{"compound": "HgSe₂Ti", "space_group": "R3m", "method": "PET-MAD-S 1.6 (machine-learned potential)", "average volume per atom [Å3/atom]": 24.8}
{"compound": "NbSe₄Ti", "space_group": "P2/m", "system": "(001) biaxial strain, ε = +2%", "method": "GFN1-xTB (tight binding)", "remark": "doubtful: it relaxed to a cell whose proportions differ from the given one's by over 8%", "average volume per atom [Å3/atom]": 18.1}
{"compound": "I₂O₂Pb₂Zn", "space_group": "C2/m", "method": "r2SCAN+rVV10", "average volume per atom [Å3/atom]": 23.9}
{"compound": "AlCuTiZn", "space_group": "F-43m", "method": "rev-vdW-DF2", "average volume per atom [Å3/atom]": 14.3}
{"compound": "CuGaIrPd", "space_group": "F-43m", "system": "at 10 GPa", "method": "DFT-HSE06", "average volume per atom [Å3/atom]": 12.9}
{"compound": "NSbTe", "space_group": "P2₁/c", "system": "(001) biaxial strain, ε = +3%", "method": "PET-OMat-S+D3(BJ) (machine-learned potential)", "remark": "doubtful: it relaxed to a cell whose proportions differ from the given one's by over 8%", "average volume per atom [Å3/atom]": 35.1}
{"compound": "O₄SnZr", "space_group": "Pc", "method": "PET-OMat-S (machine-learned potential)", "average volume per atom [Å3/atom]": 12.2}
{"compound": "CaMgO₆SrTe", "space_group": "Cm", "method": "SevenNet-0+D3(BJ) (machine-learned potential)", "average volume per atom [Å3/atom]": 12.2}